Relaxed structures from a DFT study of a Si vacancy near the interface of SiO2 on 4H-SiC(11-20)

They can include metastable forms and reference structures, such as a clean host or a free molecule. Learned potentials proposed many of the starting structures, and made any amorphous part.

A periodic cell (C160H8O114Si211, charge -1, net moment 3 μB), relaxed in HSE06:
493
Lattice="10.6618 10.0772 0 -10.6618 10.0772 0 0.455 0.5969 26.1351" pbc="T T T"
C -2.558 12.191 0.542
C 8.104 12.19 0.541
C -4.246 9.518 0.622
C 6.415 9.519 0.62
Si -7.862 10.227 0.636
Si 2.8 10.226 0.635
C -7.835 12.151 0.596
C 2.826 12.151 0.595
Si 4.572 5.185 0.739
C -6.111 7.074 0.667
C 4.55 7.074 0.668
Si -4.319 7.619 0.677
Si 6.343 7.618 0.676
Si -2.545 10.286 0.732
Si 8.117 10.285 0.732
Si 4.572 15.263 0.737
Si 1.025 2.634 0.782
C 0.935 4.529 0.793
C -4.326 4.594 0.836
Si -0.739 5.35 0.806
C -0.612 7.22 0.752
C -9.583 9.512 0.76
C 1.078 9.512 0.76
Si 1.024 12.711 0.781
Si -4.331 12.803 0.787
Si 6.33 12.802 0.785
C 0.936 14.607 0.791
C -4.325 14.672 0.833
Si -0.74 15.427 0.804
C -0.611 17.297 0.751
Si 1.175 7.668 0.905
Si 1.174 17.745 0.904
Si 0.127 0.168 2.235
Si -1.641 2.726 2.152
C -3.39 7.105 2.23
C 7.272 7.106 2.228
Si -1.615 7.77 2.246
C -6.987 9.614 2.203
C 3.673 9.614 2.202
C -1.647 9.656 2.24
C 9.015 9.656 2.24
Si -5.213 10.224 2.172
Si 0.126 10.246 2.234
Si 5.448 10.222 2.17
Si -6.963 12.742 2.198
Si 3.697 12.742 2.196
Si -1.642 12.805 2.154
Si -1.615 17.846 2.247
C 0.119 2.052 2.27
C 3.685 4.549 2.253
C -1.635 4.617 2.281
Si -3.411 5.222 2.324
Si 1.913 5.158 2.303
Si -6.942 7.71 2.26
Si 3.721 7.709 2.261
C -5.2 12.111 2.268
C 0.119 12.13 2.269
C 5.461 12.111 2.266
C 3.685 14.626 2.25
C -1.633 14.696 2.28
Si 1.912 15.236 2.301
Si -3.411 15.3 2.324
C 1.984 7.029 2.383
C 1.986 17.107 2.382
C -4.304 9.611 3.729
C 6.356 9.615 3.727
C -7.869 12.134 3.746
C 2.792 12.134 3.744
C -2.528 12.163 3.728
C 8.133 12.163 3.727
Si 1.013 2.677 3.803
C -4.312 4.57 3.821
C 1.012 4.559 3.825
Si -0.752 5.211 3.817
Si 4.582 5.195 3.798
C -6.047 7.096 3.779
C -0.746 7.112 3.79
C 4.614 7.097 3.78
Si -4.281 7.729 3.773
Si 1.036 7.717 3.833
Si 6.382 7.728 3.774
C -9.633 9.607 3.77
C 1.027 9.607 3.769
Si -7.861 10.242 3.757
Si 2.799 10.242 3.755
Si -2.535 10.272 3.769
Si 8.126 10.269 3.769
Si -4.311 12.761 3.797
Si 1.011 12.756 3.804
Si 6.35 12.757 3.79
C -4.308 14.65 3.817
C 1.018 14.636 3.824
Si -0.751 15.288 3.819
Si 4.58 15.274 3.79
C -0.744 17.191 3.789
Si 1.036 17.794 3.833
Si 0.133 0.165 5.315
C 0.128 2.056 5.33
Si -1.645 2.689 5.299
C -1.644 4.577 5.336
C 3.676 4.574 5.321
Si -3.418 5.205 5.343
Si 1.912 5.201 5.344
C -3.406 7.101 5.314
C 7.258 7.105 5.308
Si -6.961 7.72 5.313
Si -1.637 7.732 5.322
Si 3.7 7.72 5.315
C -6.973 9.607 5.295
C -1.648 9.621 5.303
C 3.687 9.611 5.293
C 9.014 9.624 5.303
Si -5.198 10.241 5.288
Si 0.132 10.244 5.314
Si 5.462 10.244 5.287
C -5.2 12.124 5.318
C 0.127 12.133 5.33
C 5.461 12.137 5.316
Si -6.972 12.762 5.299
Si -1.648 12.773 5.303
Si 3.684 12.759 5.296
C 3.691 14.649 5.319
C -1.639 14.657 5.332
Si 1.917 15.278 5.344
Si -1.638 17.809 5.325
C 1.921 7.096 5.351
Si -3.411 15.289 5.363
C 1.927 17.173 5.351
C -6.074 7.097 6.843
C 4.581 7.101 6.841
Si -4.302 7.725 6.846
Si 6.361 7.71 6.845
C -4.31 9.61 6.832
C 1.021 9.611 6.85
C 6.346 9.619 6.823
Si -7.862 10.244 6.838
Si 2.798 10.243 6.838
Si 8.125 10.242 6.845
Si -2.535 10.25 6.843
C -7.866 12.137 6.835
C -2.537 12.137 6.839
C 2.794 12.137 6.833
C 8.125 12.14 6.838
C -4.379 14.604 6.755
C -0.739 17.184 6.85
Si 1.021 2.685 6.866
C -4.308 4.572 6.869
C 1.02 4.573 6.874
Si -0.751 5.207 6.865
Si 4.587 5.208 6.869
C -0.746 7.103 6.855
Si 1.031 7.724 6.872
C -9.638 9.615 6.85
Si -4.308 12.772 6.868
Si 1.015 12.765 6.869
Si 6.349 12.759 6.857
C 1.032 14.652 6.866
Si -0.762 15.291 6.866
Si 4.579 15.279 6.857
Si 1.03 17.801 6.871
C 0.129 2.066 8.405
Si -1.648 2.686 8.384
C -1.641 4.575 8.393
C 3.683 4.573 8.39
Si -3.415 5.205 8.397
Si 1.917 5.205 8.405
C -3.41 7.099 8.38
C 1.92 7.101 8.4
C 7.255 7.254 8.375
Si -6.967 7.722 8.376
Si -1.636 7.728 8.387
Si 3.699 7.723 8.375
C -6.976 9.609 8.375
C -1.647 9.613 8.379
C 3.684 9.612 8.375
C 9.025 9.621 8.378
Si -5.201 10.245 8.376
Si 0.13 10.246 8.39
Si 5.463 10.238 8.375
C -5.204 12.131 8.393
C 0.128 12.13 8.405
C 5.458 12.137 8.392
Si -6.975 12.764 8.375
Si -1.661 12.776 8.385
Si 3.681 12.759 8.374
C -1.494 14.605 8.393
C 3.691 14.648 8.391
Si 1.911 15.28 8.405
C 1.922 17.178 8.4
Si -1.635 17.787 8.386
Si 0.131 20.327 8.389
Si 1.016 2.689 9.948
C -4.302 4.573 9.934
C 1.026 4.576 9.943
Si -0.745 5.207 9.921
Si 4.593 5.207 9.911
C -6.068 7.094 9.898
C -0.738 7.101 9.918
C 4.587 7.098 9.898
Si -4.295 7.726 9.911
Si 1.034 7.728 9.93
Si 6.368 7.705 9.909
C -9.646 9.621 9.929
C -4.315 9.612 9.914
C 1.014 9.618 9.93
C 6.341 9.618 9.921
Si -7.87 10.242 9.913
Si -2.54 10.248 9.913
Si 2.791 10.241 9.913
Si 8.12 10.239 9.91
C -7.874 12.134 9.9
C -2.543 12.136 9.921
C 2.786 12.134 9.901
C 8.119 12.139 9.921
Si -4.313 12.77 9.925
Si 1.01 12.769 9.945
Si 6.343 12.76 9.935
Si -0.756 15.29 9.92
Si 4.585 15.278 9.924
C -0.732 17.183 9.922
Si 1.032 17.804 9.93
C 1.038 14.655 9.951
C -4.375 14.601 10.057
C -3.38 7.102 11.438
C 7.284 7.105 11.444
Si -6.957 7.711 11.424
Si 3.706 7.71 11.421
C -6.984 9.599 11.45
C -1.655 9.62 11.448
C 9.008 9.623 11.448
Si -5.22 10.249 11.449
Si 5.441 10.252 11.448
Si -6.99 12.76 11.428
Si 3.667 12.757 11.429
Si -3.397 15.288 11.446
C 0.11 2.08 11.508
Si -1.66 2.689 11.456
C -1.629 4.577 11.452
C 3.685 4.564 11.459
Si -3.404 5.206 11.461
Si 1.928 5.209 11.475
C 1.929 7.103 11.459
Si -1.61 7.735 11.453
C 3.677 9.602 11.451
Si 0.119 10.259 11.467
C -5.221 12.131 11.48
C 5.442 12.145 11.479
C 0.109 12.157 11.508
Si -1.663 12.772 11.453
C 3.7 14.639 11.461
C -1.624 14.656 11.457
Si 1.933 15.286 11.476
C 1.933 17.18 11.459
Si -1.611 17.812 11.45
Si 0.119 20.335 11.466
C -6.008 7.035 12.894
C 4.652 7.036 12.893
Si -4.276 7.739 12.946
Si 6.387 7.738 12.944
C -7.929 12.112 12.906
C 2.732 12.112 12.907
C -4.282 4.57 13.016
C 1.077 4.622 13.047
Si -0.713 5.231 12.963
Si 4.602 5.157 12.992
C -0.707 7.113 12.996
Si 1.075 7.745 13.004
C -4.356 9.627 12.981
C 0.998 9.621 13.002
C 6.304 9.631 12.982
Si -7.896 10.233 12.98
Si -2.579 10.229 12.976
Si 2.764 10.232 12.98
Si 8.083 10.226 12.976
C -2.579 12.125 12.988
C 8.082 12.124 12.989
Si -4.334 12.768 13.025
Si 6.328 12.764 13.03
C -4.28 14.649 13.026
C 1.082 14.7 13.049
Si 4.6 15.236 12.999
Si -0.712 15.309 12.962
C -0.705 17.192 12.997
Si 1.074 17.822 13.004
C 0.999 19.698 13.002
Si 1.016 2.724 13.056
Si 1.014 12.802 13.055
Si -1.686 2.732 14.432
Si -6.801 7.686 14.387
Si 3.861 7.684 14.386
Si -7.092 12.675 14.424
Si 3.568 12.674 14.425
Si -1.687 12.812 14.431
C -1.627 4.613 14.471
Si -3.377 5.304 14.49
C -3.399 7.163 14.496
C 2.078 7.21 14.526
C 7.262 7.165 14.498
Si -1.64 7.704 14.515
C -6.946 9.527 14.477
C 3.714 9.527 14.477
C -1.675 9.559 14.457
C 8.987 9.559 14.457
Si 0.033 10.221 14.499
Si 10.695 10.219 14.499
C -1.625 14.692 14.474
Si -3.379 15.38 14.494
C 2.079 17.288 14.526
Si -1.64 17.78 14.515
C 0.058 2.041 14.585
C 3.725 4.501 14.581
Si 1.994 5.329 14.588
Si -5.217 10.226 14.564
Si 5.444 10.224 14.565
C -5.305 12.123 14.555
C 0.058 12.118 14.585
C 5.355 12.121 14.558
C 3.725 14.577 14.582
Si 1.992 15.407 14.589
H -2.169 9.936 15.359
H 8.493 9.936 15.36
H -7.781 12.166 15.625
H 2.878 12.166 15.627
O -5.902 7.274 15.726
O 4.758 7.276 15.726
O 0.962 5.067 15.818
O -0.963 6.926 15.841
O -7.604 9.485 15.784
O -4.463 9.473 15.821
O 3.055 9.486 15.784
O 6.197 9.474 15.823
O -5.18 12.775 15.849
O 0.964 15.145 15.82
O -0.961 17.005 15.842
O -4.232 5.013 15.852
Si -0.644 5.32 15.899
Si 1.785 8.416 15.947
O 0.559 9.468 15.851
O 5.477 12.772 15.854
O -4.231 15.098 15.863
Si -0.643 15.398 15.9
Si 1.785 18.493 15.947
O 0.561 19.547 15.851
O 0.335 2.44 15.973
Si -4.368 7.83 15.96
Si 6.293 7.829 15.961
O -2.204 12.424 15.958
O 8.457 12.424 15.958
O 0.336 12.518 15.973
Si -5.67 14.36 15.975
Si 4.989 14.358 15.976
Si -0.973 2.819 16.927
Si -0.972 12.897 16.926
O -1.056 4.436 17.205
O -1.052 14.513 17.208
O 1.665 7.633 17.345
O 1.667 17.71 17.345
O 4.359 4.592 17.417
O -3.732 7.508 17.424
O 6.929 7.51 17.425
O 4.362 14.673 17.419
O -0.97 2.09 18.334
O -0.968 12.166 18.333
Si 1.717 7.807 18.943
Si -3.51 8.128 18.914
Si 7.152 8.13 18.914
Si 1.718 17.884 18.944
O -2.069 8.879 18.986
O 8.592 8.882 18.986
Si -6.118 14.359 18.98
Si 4.546 14.36 18.981
O -7.372 8.053 19.238
O 3.288 8.054 19.237
O -4.818 9.054 19.158
O 5.843 9.055 19.16
O 0.61 8.922 19.348
O -6.666 12.897 19.3
O 3.998 12.897 19.298
O 0.61 18.998 19.348
O -4.559 14.41 19.371
O 6.106 14.41 19.37
O -6.948 10.445 19.63
O 3.713 10.446 19.627
O 1.386 6.485 19.827
O 1.388 16.561 19.826
Si -1.341 2.133 19.899
O 3.726 5.33 19.868
Si -6.265 9.033 19.867
Si 4.395 9.033 19.867
Si -1.341 12.211 19.898
O 3.729 15.407 19.871
Si -0.84 9.223 20.003
Si -0.839 19.3 20.003
O -3.473 7.081 20.136
O 7.19 7.082 20.136
O -2.889 12.559 20.134
O 7.772 12.558 20.137
O 1.717 2.001 20.272
Si -7.356 11.831 20.262
Si 3.307 11.831 20.26
O 1.718 12.079 20.27
O -0.984 10.757 20.447
O 9.68 10.756 20.448
Si -3.789 13.785 20.648
Si 6.874 13.785 20.649
O -0.488 3.216 20.732
O -0.487 13.293 20.731
Si 2.458 5.718 20.779
Si 2.459 15.796 20.78
Si 0.993 2.996 21.317
O -2.93 4.88 21.333
Si 0.993 13.073 21.316
O -2.932 14.958 21.333
O 1.744 4.419 21.397
O -0.933 8.437 21.401
O -6.077 8.664 21.427
O 4.58 8.665 21.427
O 1.745 14.496 21.396
O -0.933 18.514 21.401
Si -3.491 6.366 21.584
Si -3.491 16.444 21.584
O -6.928 11.866 21.814
O 3.735 11.866 21.812
O -4.839 13.315 21.757
O 5.822 13.318 21.757
O 3.017 6.621 22.006
O 3.018 16.698 22.006
O -5.006 6.381 22.162
O 5.654 6.382 22.16
Si -6.26 7.379 22.39
Si 4.4 7.379 22.39
O -2.552 7.023 22.72
Si -5.649 12.293 22.684
Si 5.013 12.293 22.682
O -2.553 17.101 22.72
O 1.014 2.327 22.798
Si -1.672 8.369 22.828
O 1.015 12.404 22.797
Si -1.672 18.446 22.828
O -4.749 11.015 23.015
O 5.914 11.016 23.013
O -2.668 9.59 23.151
O 7.995 9.591 23.15
O -6.272 7.887 23.917
O 4.388 7.886 23.917
O -0.533 8.285 23.979
Si -3.46 10.748 23.952
Si 7.203 10.748 23.951
O -2.573 12.105 23.962
O 8.09 12.107 23.96
O -6.124 12.993 24.045
O 4.538 12.993 24.044
O -0.532 18.363 23.979
O -0.617 3.775 24.076
O -0.617 13.85 24.076
Si 0.863 3.142 24.183
Si 0.863 13.218 24.183
O 2.229 4.023 24.364
O 2.229 14.101 24.362
O -3.062 4.558 24.464
O -3.061 14.635 24.462
Si -2.009 3.305 24.78
Si -2.01 13.382 24.781
Si 3.643 3.665 25.143
Si 3.643 13.742 25.141
Si -6.704 8.345 25.394
Si 3.957 8.343 25.395
Si -0.361 8.976 25.424
O -4.177 10.471 25.405
O 6.486 10.475 25.404
Si -0.361 19.053 25.424
Si -2.89 5.787 25.536
O -3.213 7.405 25.485
O 7.448 7.406 25.483
O -6.791 9.981 25.497
O 3.87 9.98 25.497
O -1.516 10.107 25.546
O 9.146 10.107 25.545
Si -2.891 15.864 25.534
O 0.769 2.451 25.647
O 4.321 5.09 25.554
O 0.963 9.951 25.553
O 0.77 12.528 25.646
O 4.323 15.166 25.552
O 0.963 20.029 25.553
O -1.283 5.643 25.706
O 2.47 7.741 25.72
O -1.283 15.721 25.704
O 2.47 17.819 25.72
H -4.644 12.967 25.752
H 6.017 12.969 25.75
H 1.915 5.525 26.058
H 1.915 15.603 26.056

A periodic cell (C160H8O114Si211, charge -2, net moment 2 μB), relaxed in HSE06:
493
Lattice="10.6618 10.0772 0 -10.6618 10.0772 0 0.455 0.5969 26.1351" pbc="T T T"
C -2.557 12.191 0.537
C 8.103 12.191 0.54
C -4.246 9.517 0.621
C 6.414 9.52 0.618
Si -7.861 10.227 0.637
Si 2.799 10.226 0.637
C -7.837 12.151 0.593
C 2.827 12.151 0.595
Si 4.571 5.184 0.735
C -6.111 7.074 0.667
C 4.55 7.074 0.664
Si -4.318 7.619 0.679
Si 6.344 7.618 0.672
Si -2.545 10.286 0.732
Si 8.116 10.284 0.733
Si 4.572 15.263 0.739
C -0.611 17.297 0.748
Si 1.023 2.633 0.783
C 0.933 4.528 0.791
C -4.326 4.594 0.837
Si -0.74 5.349 0.807
C -0.613 7.219 0.752
C -9.583 9.512 0.76
C 1.077 9.511 0.76
Si 1.024 12.711 0.783
Si -4.333 12.804 0.782
Si 6.33 12.802 0.787
C 0.937 14.607 0.787
C -4.326 14.673 0.815
Si -0.741 15.426 0.8
Si 1.174 7.668 0.907
Si 1.174 17.745 0.905
Si 0.127 0.168 2.237
Si -1.641 2.726 2.154
C 3.683 4.548 2.246
C -3.39 7.104 2.23
C 7.272 7.106 2.22
Si -1.615 7.77 2.248
C -6.987 9.613 2.202
C 3.673 9.613 2.201
C -1.647 9.656 2.238
C 9.015 9.656 2.237
Si -5.212 10.225 2.173
Si 0.126 10.246 2.236
Si 5.448 10.221 2.171
Si -6.963 12.743 2.198
Si 3.697 12.741 2.198
Si -1.644 12.806 2.155
C 3.685 14.625 2.25
Si -1.616 17.844 2.245
C 0.119 2.052 2.269
C -1.637 4.617 2.281
Si -3.411 5.222 2.326
Si 1.913 5.157 2.304
Si -6.942 7.711 2.261
Si 3.721 7.707 2.263
C -5.2 12.11 2.261
C 0.119 12.13 2.268
C 5.46 12.111 2.266
C -1.633 14.696 2.271
Si 1.911 15.236 2.301
Si -3.415 15.297 2.312
C 1.984 7.028 2.382
C 1.986 17.106 2.381
C -4.303 9.61 3.727
C 6.356 9.614 3.724
C -7.869 12.133 3.744
C 2.792 12.133 3.743
C -2.529 12.163 3.725
C 8.133 12.162 3.727
Si 1.015 2.678 3.804
C -4.311 4.569 3.822
C 1.009 4.559 3.823
Si -0.751 5.21 3.818
Si 4.585 5.189 3.798
C -6.047 7.095 3.779
C -0.747 7.112 3.789
C 4.614 7.095 3.777
Si -4.281 7.731 3.775
Si 1.037 7.716 3.835
Si 6.382 7.724 3.773
C -9.633 9.606 3.769
C 1.027 9.606 3.768
Si -7.86 10.244 3.759
Si 2.8 10.24 3.757
Si -2.536 10.274 3.77
Si 8.126 10.267 3.77
Si -4.314 12.766 3.797
Si 1.01 12.755 3.805
Si 6.351 12.756 3.792
C 1.018 14.636 3.821
C -4.305 14.651 3.787
Si -0.756 15.286 3.817
Si 4.58 15.274 3.792
C -0.744 17.19 3.785
Si 1.035 17.793 3.833
Si 0.133 0.165 5.316
C 0.129 2.056 5.33
Si -1.643 2.689 5.301
C -1.643 4.577 5.337
C 3.672 4.576 5.316
Si -3.417 5.205 5.346
Si 1.919 5.197 5.344
C -3.407 7.101 5.314
C 1.921 7.095 5.35
C 7.257 7.101 5.298
Si -6.961 7.722 5.314
Si -1.637 7.734 5.324
Si 3.703 7.713 5.318
C -6.972 9.607 5.294
C -1.649 9.622 5.303
C 3.687 9.609 5.291
C 9.015 9.622 5.301
Si -5.198 10.25 5.29
Si 0.131 10.244 5.316
Si 5.462 10.241 5.288
C -5.198 12.122 5.315
C 0.127 12.132 5.328
C 5.462 12.136 5.316
Si -6.965 12.768 5.3
Si -1.65 12.776 5.305
Si 3.684 12.757 5.298
C 3.692 14.648 5.318
C -1.643 14.656 5.323
Si 1.916 15.277 5.343
C 1.927 17.172 5.349
Si -1.645 17.803 5.322
Si -3.441 15.268 5.37
C -6.074 7.096 6.843
C 4.583 7.096 6.838
Si -4.302 7.731 6.848
Si 6.359 7.698 6.835
C -4.311 9.612 6.831
C 1.022 9.609 6.85
C 6.348 9.616 6.821
Si -7.859 10.248 6.839
Si 2.8 10.239 6.839
Si 8.125 10.24 6.845
Si -2.54 10.26 6.843
C -7.862 12.138 6.835
C -2.538 12.141 6.836
C 2.795 12.135 6.833
C 8.126 12.139 6.838
C -4.344 14.635 6.767
C -0.74 17.183 6.847
Si 1.028 2.687 6.867
C -4.308 4.571 6.869
C 1.025 4.574 6.875
Si -0.745 5.207 6.867
Si 4.639 5.188 6.863
C -0.746 7.103 6.855
Si 1.034 7.721 6.874
C -9.636 9.614 6.85
Si -4.307 12.834 6.865
Si 1.013 12.763 6.869
Si 6.349 12.757 6.858
C 1.032 14.651 6.864
Si -0.766 15.288 6.854
Si 4.579 15.28 6.858
Si 1.029 17.801 6.871
C 0.131 2.067 8.405
Si -1.645 2.685 8.385
C -1.64 4.574 8.392
C 3.7 4.575 8.392
Si -3.414 5.206 8.397
Si 1.939 5.201 8.406
C -3.41 7.099 8.379
C 1.923 7.099 8.4
C 7.258 7.292 8.374
Si -6.966 7.726 8.376
Si -1.636 7.731 8.387
Si 3.708 7.71 8.376
C -6.972 9.613 8.375
C -1.649 9.616 8.379
C 3.686 9.607 8.375
C 9.028 9.624 8.378
Si 0.129 10.245 8.39
Si 5.465 10.231 8.375
Si -5.196 10.267 8.376
C -5.195 12.148 8.394
C 0.129 12.128 8.405
C 5.459 12.134 8.392
Si -6.961 12.774 8.376
Si -1.667 12.769 8.386
Si 3.681 12.757 8.374
C -1.46 14.593 8.393
C 3.69 14.647 8.39
Si 1.909 15.28 8.406
C 1.922 17.178 8.399
Si -1.626 17.792 8.386
Si 0.134 20.329 8.39
Si 1.023 2.691 9.948
C -4.302 4.572 9.933
C 1.03 4.577 9.942
Si -0.74 5.206 9.919
Si 4.647 5.185 9.922
C -6.068 7.094 9.897
C -0.738 7.101 9.918
C 4.59 7.092 9.902
Si -4.296 7.731 9.91
Si 1.037 7.724 9.929
Si 6.367 7.691 9.919
C -9.644 9.62 9.929
C -4.316 9.614 9.915
C 1.014 9.615 9.93
C 6.343 9.615 9.923
Si -7.866 10.246 9.913
Si 2.792 10.237 9.912
Si 8.12 10.237 9.911
Si -2.544 10.257 9.914
C -7.871 12.135 9.902
C -2.544 12.139 9.925
C 2.787 12.131 9.901
C 8.12 12.138 9.921
Si -4.312 12.833 9.934
Si 1.009 12.767 9.946
Si 6.344 12.758 9.934
Si -0.761 15.287 9.934
Si 4.585 15.278 9.923
C -0.733 17.181 9.925
Si 1.031 17.804 9.931
C -4.338 14.631 10.048
C 1.038 14.654 9.954
C -3.38 7.101 11.437
Si -6.957 7.713 11.422
Si 3.709 7.702 11.418
C -1.655 9.62 11.448
C 9.009 9.621 11.449
Si 5.442 10.247 11.448
Si -5.22 10.257 11.449
Si -6.983 12.764 11.43
Si 3.667 12.755 11.428
Si -3.426 15.267 11.44
C 0.111 2.08 11.508
Si -1.658 2.688 11.454
C -1.628 4.577 11.451
C 3.679 4.565 11.465
Si -3.403 5.206 11.459
Si 1.934 5.205 11.477
C 1.929 7.101 11.46
C 7.284 7.101 11.454
Si -1.61 7.736 11.451
C -6.984 9.597 11.45
C 3.677 9.6 11.452
Si 0.118 10.259 11.466
C -5.22 12.127 11.484
C 5.442 12.143 11.479
C 0.109 12.156 11.509
Si -1.665 12.775 11.452
C 3.7 14.637 11.461
C -1.627 14.655 11.469
Si 1.932 15.285 11.477
C 1.933 17.179 11.46
Si -1.618 17.806 11.454
Si 0.12 20.334 11.466
C -6.008 7.033 12.893
C 4.653 7.033 12.896
Si -4.276 7.74 12.944
Si 6.388 7.733 12.947
C -7.93 12.111 12.91
C 2.732 12.11 12.907
C -4.282 4.569 13.015
Si -0.712 5.23 12.962
Si 4.605 5.15 12.992
C -0.708 7.112 12.996
Si 1.075 7.743 13.002
C -4.355 9.624 12.981
C 0.998 9.62 13.003
C 6.304 9.629 12.985
Si -7.895 10.234 12.978
Si -2.579 10.23 12.975
Si 2.765 10.23 12.978
Si 8.082 10.223 12.975
C -2.579 12.124 12.992
C 8.082 12.123 12.988
Si -4.338 12.771 13.025
Si 6.328 12.762 13.028
Si 4.601 15.235 12.996
Si -0.718 15.306 12.966
C -0.705 17.19 13.001
Si 1.073 17.821 13.003
C 1 19.697 13.003
Si 1.018 2.724 13.055
C 1.072 4.622 13.051
Si 1.013 12.801 13.053
C -4.277 14.648 13.062
C 1.082 14.699 13.052
Si -1.687 2.731 14.43
Si -6.8 7.685 14.385
Si 3.861 7.683 14.384
Si -7.091 12.676 14.426
Si 3.567 12.673 14.422
Si -1.688 12.812 14.433
C -1.629 4.612 14.471
Si -3.377 5.303 14.488
C -3.4 7.162 14.495
C 2.076 7.21 14.527
C 7.262 7.164 14.507
Si -1.641 7.704 14.513
C -6.945 9.525 14.475
C 3.713 9.526 14.478
C -1.675 9.558 14.457
C 8.988 9.558 14.458
Si 0.032 10.22 14.498
Si 10.695 10.219 14.497
C -1.624 14.692 14.485
Si -3.385 15.377 14.513
C 2.08 17.287 14.526
Si -1.641 17.777 14.518
C 0.056 2.039 14.585
C 3.723 4.501 14.588
Si 1.994 5.326 14.589
Si -5.216 10.227 14.562
Si 5.443 10.223 14.564
C -5.305 12.121 14.558
C 0.058 12.118 14.586
C 5.354 12.121 14.558
C 3.726 14.576 14.582
Si 1.992 15.406 14.588
H -2.169 9.936 15.359
H 8.493 9.936 15.36
H -7.778 12.165 15.63
H 2.879 12.168 15.627
O -5.903 7.272 15.726
O 4.754 7.28 15.732
O 0.96 5.069 15.821
O -0.966 6.926 15.842
O -7.603 9.484 15.784
O -4.465 9.472 15.823
O 3.052 9.489 15.784
O 6.194 9.477 15.827
O -5.168 12.782 15.849
O 0.969 15.147 15.825
O -0.957 17.006 15.848
O -4.232 5.013 15.852
Si -0.645 5.32 15.896
Si 1.784 8.416 15.943
O 0.557 9.468 15.853
O 5.477 12.772 15.855
O -4.23 15.113 15.896
Si -0.64 15.398 15.903
Si 1.786 18.493 15.942
O 0.562 19.548 15.851
O 0.333 2.439 15.975
Si -4.369 7.829 15.956
Si 6.291 7.831 15.961
O -2.199 12.422 15.964
O 8.454 12.424 15.958
O 0.341 12.517 15.974
Si -5.667 14.364 15.976
Si 4.99 14.358 15.972
Si -0.975 2.82 16.924
Si -0.966 12.898 16.926
O -1.058 4.436 17.206
O -1.043 14.513 17.215
O 1.665 7.636 17.346
O 1.669 17.714 17.345
O 4.35 4.586 17.419
O -3.735 7.508 17.425
O 6.926 7.517 17.43
O 4.364 14.673 17.418
O -0.974 2.092 18.333
O -0.962 12.167 18.335
Si 1.717 7.809 18.942
Si -3.511 8.13 18.911
Si 7.151 8.136 18.915
Si 1.719 17.885 18.941
O -2.07 8.88 18.987
O 8.591 8.888 18.989
Si -6.12 14.357 18.978
Si 4.548 14.359 18.978
O -7.371 8.05 19.24
O 3.289 8.053 19.24
O -4.818 9.058 19.161
O 5.844 9.064 19.168
O -6.659 12.893 19.306
O 4.002 12.895 19.297
O 0.611 8.925 19.35
O -4.561 14.414 19.372
O 6.107 14.411 19.37
O 0.612 18.999 19.35
O -6.955 10.442 19.631
O 3.706 10.445 19.627
O 1.385 6.487 19.827
O 1.389 16.561 19.825
Si -1.342 2.136 19.897
O 3.723 5.326 19.87
Si -6.266 9.033 19.868
Si 4.393 9.035 19.869
Si -1.34 12.213 19.896
O 3.729 15.404 19.871
Si -0.84 9.225 20.003
Si -0.838 19.303 20.004
O -3.474 7.083 20.134
O 7.19 7.088 20.137
O -2.888 12.563 20.133
O 7.772 12.557 20.141
O 1.718 2.006 20.273
Si -7.355 11.83 20.264
Si 3.307 11.833 20.259
O 1.719 12.085 20.269
O -0.986 10.758 20.449
O 9.685 10.76 20.448
Si -3.79 13.788 20.648
O -0.488 3.219 20.73
O -0.487 13.294 20.735
Si 6.874 13.787 20.65
Si 2.456 5.72 20.779
Si 2.46 15.796 20.779
Si 0.991 2.999 21.318
O -2.93 4.882 21.332
Si 0.993 13.075 21.318
O -2.934 14.961 21.332
O 1.739 4.423 21.399
O -0.932 8.438 21.401
O -6.077 8.665 21.428
O 4.576 8.669 21.43
O 1.744 14.499 21.397
O -0.931 18.517 21.402
Si -3.491 6.369 21.583
Si -3.492 16.448 21.584
O -6.927 11.861 21.817
O 3.737 11.867 21.811
O -4.839 13.315 21.756
O 5.821 13.322 21.758
O 3.016 6.622 22.005
O 3.02 16.7 22.004
O -5.006 6.382 22.161
O 5.653 6.386 22.159
Si -6.26 7.38 22.391
Si 4.398 7.382 22.391
O -2.551 7.025 22.717
Si -5.649 12.293 22.685
Si 5.013 12.295 22.683
O -2.552 17.104 22.718
O 1.01 2.327 22.797
Si -1.671 8.371 22.829
O 1.02 12.403 22.796
Si -1.671 18.45 22.829
O -4.747 11.016 23.015
O 5.917 11.019 23.01
O -2.668 9.591 23.147
O 7.995 9.595 23.146
O -6.272 7.887 23.918
O 4.385 7.889 23.917
O -0.532 8.286 23.979
Si -3.457 10.749 23.953
Si 7.205 10.752 23.951
O -2.569 12.105 23.957
O 8.091 12.11 23.956
O -6.127 12.994 24.043
O 4.537 12.994 24.044
O -0.531 18.367 23.977
O -0.618 3.776 24.074
O -0.613 13.848 24.072
Si 0.861 3.143 24.184
Si 0.866 13.218 24.183
O 2.228 4.023 24.359
O 2.232 14.101 24.359
O -3.054 14.637 24.448
O -3.063 4.56 24.464
Si -2.01 3.307 24.783
Si -2.008 13.383 24.779
Si 3.641 3.666 25.144
Si 3.644 13.742 25.145
Si -6.704 8.345 25.396
Si 3.956 8.344 25.397
Si -0.362 8.976 25.427
O -4.175 10.469 25.403
O 6.486 10.479 25.401
Si -0.361 19.055 25.426
O 4.316 5.092 25.547
Si -2.891 5.787 25.538
O -3.214 7.405 25.484
O 7.448 7.41 25.474
O -6.791 9.981 25.496
O 3.868 9.981 25.495
O -1.518 10.106 25.543
O 9.145 10.109 25.542
Si -2.891 15.867 25.523
O 0.766 2.453 25.646
O 0.961 9.952 25.552
O 0.773 12.528 25.645
O 4.324 15.166 25.551
O 0.962 20.031 25.552
O -1.284 5.642 25.706
O 2.467 7.743 25.718
H -4.64 12.966 25.743
O -1.281 15.725 25.695
O 2.47 17.82 25.717
H 6.016 12.97 25.751
H 1.913 5.524 26.057
H 1.919 15.601 26.053
